Calculated properties

Within r²SCAN + spin-orbit coupling, CdIn4P4Se (#160) (remark: The undoped crystal's own electrons and holes change the coefficient by 10 μV/K or more up to 10¹⁸ per cm³ at 900 K, and the second set's often at heavier doping and lower temperature too. Those values hang on the gap, and on giving electrons and holes the same relaxation time. r2SCAN usually makes a gap too narrow. HSE06 gives these bands a gap of 1.24 eV) is found to have a undoped Seebeck coefficient (a, 600 K) of -540 μV/K, a undoped Seebeck coefficient (a, 900 K) of -360 μV/K, a undoped Seebeck coefficient (c, 600 K) of -754 μV/K and a undoped Seebeck coefficient (c, 900 K) of -487 μV/K.
Within r²SCAN + spin-orbit coupling, LaPdScTe3 (#11) (remark: The undoped crystal's own electrons and holes change the coefficient by 10 μV/K or more up to 10²⁰ per cm³ at 300 K, up to 10²⁰ at 600 K and up to 10²⁰ at 900 K, and the second set's often at heavier doping and lower temperature too. Those values, of which some even have their sign reversed, hang on the overlap, and on giving electrons and holes the same relaxation time. r2SCAN can close a real gap. HSE06 gives these bands no gap) is found to have a undoped Seebeck coefficient (best conducting, 300 K) of 19 μV/K, a undoped Seebeck coefficient (best conducting, 600 K) of 17 μV/K, a undoped Seebeck coefficient (best conducting, 900 K) of -1 μV/K, a undoped Seebeck coefficient (second, 300 K) of -34 μV/K, a undoped Seebeck coefficient (second, 600 K) of -52 μV/K and a undoped Seebeck coefficient (second, 900 K) of -65 μV/K.
Within r²SCAN + spin-orbit coupling, CaRh2Si2 (I4/mmm) (remark: The undoped crystal's own electrons and holes change the coefficient by 10 μV/K or more up to 10²¹ per cm³ at 300 K, up to 10²¹ at 600 K and up to 10²¹ at 900 K, and the second set's often at heavier doping and lower temperature too. Those values hang on the overlap, and on giving electrons and holes the same relaxation time. HSE06 gives these bands no gap) is found to have a undoped Seebeck coefficient (a, 300 K) of -2 μV/K, a undoped Seebeck coefficient (a, 600 K) of -3 μV/K, a undoped Seebeck coefficient (a, 900 K) of -3 μV/K, a undoped Seebeck coefficient (c, 300 K) of 2 μV/K, a undoped Seebeck coefficient (c, 600 K) of 3 μV/K and a undoped Seebeck coefficient (c, 900 K) of 4 μV/K.
RhSbP (#14) was studied in r²SCAN + spin-orbit coupling (remark: The undoped crystal's own electrons and holes change the coefficient by 10 μV/K or more up to 10¹⁸ per cm³ at 600 K and up to 10¹⁹ at 900 K, and the second set's often at heavier doping and lower temperature too. Those values hang on the gap, and on giving electrons and holes the same relaxation time. r2SCAN usually makes a gap too narrow. HSE06 gives these bands a gap of 0.71 eV), where its undoped Seebeck coefficient (best conducting, 300 K) equals 215 μV/K, its undoped Seebeck coefficient (best conducting, 600 K) equals 207 μV/K, its undoped Seebeck coefficient (best conducting, 900 K) equals 179 μV/K, its undoped Seebeck coefficient (second, 300 K) equals 333 μV/K, its undoped Seebeck coefficient (second, 600 K) equals 216 μV/K and its undoped Seebeck coefficient (second, 900 K) equals 157 μV/K.